DFT results

| formula | symmetry | theory | result |
|---|---|---|---|
| KNaAmTaO5 | P4/nmm, tetragonal | DFT (r2SCAN) | absolute value of the spin moment μ_S at the Am site (SOC included) 5.37 μB |
| tungsten manganese boride WMnB | Pmma, orthorhombic | DFT (r2SCAN) | plasma energy 2.30 eV; root-mean-square Fermi velocity 2.19 ×10⁵ m/s; bulk resistivity × electron mean free path 22.5 ×10⁻¹⁶ Ω m²; plasma frequency along the direction where it is lowest 2.15 eV; ω_p,max 2.46 eV; ρλ product along the best axis 19.2 ×10⁻¹⁶ Ω m² |
| U2Co3Al9 | Cmcm | DFT (r2SCAN) | U 6d contribution to N(E_F) in states per eV per U atom 0.24; U 5f contribution to N(E_F) in states per eV per U atom 1.31; Co 3d contribution to N(E_F) in states per eV per Co atom 0.31; Al 3p contribution to N(E_F) in states per eV per Al atom 0.070 |
| sodium yttrium manganese oxide Na3Y2MnO6 | C2/m, monoclinic | r2SCAN+U | volume magnetization μ_0M 0.31 T |
| LaCu4 intermetallic | I4/mmm, tetragonal | DFT (r2SCAN) | interband imaginary permittivity ε″ at 0.5 eV 54; interband imaginary permittivity ε″ at 0.75 eV 57; interband imaginary permittivity ε″ at 1 eV 39; interband imaginary permittivity ε″ at 1.25 eV 30; interband imaginary permittivity ε″ at 1.5 eV 17; interband imaginary permittivity ε″ at 2 eV 15 |
| NH4Au(SCN)2 | C2/c, monoclinic | r2SCAN+rVV10 shifted to the HSE06 gap | long-wavelength refractive index 2.03; high-frequency relative permittivity 4.12; RI at 589 nm 2.12; long-wavelength birefringence 0.313; birefringence at 589 nm 0.396; Abbe number (ν_d) 15 |
| ZrRuRhPt intermetallic | Pmmm, orthorhombic | DFT (r2SCAN) | reflectivity (450 nm) 56 %; reflectivity (550 nm) 50 %; reflectivity (633 nm) 55 %; reflectivity (650 nm) 58 % |
| CeIr3Si2 | P6/mmm | DFT (r2SCAN) | minimum iridium–silicon bond distance d_min 2.44 Å; minimum cerium–silicon bond distance d_min 3.23 Å |